As at the Σ5 (310)/[001] symmetric tilt GB in body-centred cubic Mo (one solute atom per 0.78 nm²) was studied in r2SCAN (remark: not checked against measurements), where its solute segregation energy at the as-cleaved fracture surface, no redistribution to more stable sites, relative to a substitutional site in bulk Mo (negative means attraction to the surface) equals -3.12 eV.